Simulation summary

[PBE] Cd2ZnSeSTe [Pmm2], 1 + 1 superlattice: avg. distance from Se to its 4 NNs = 2.641 Å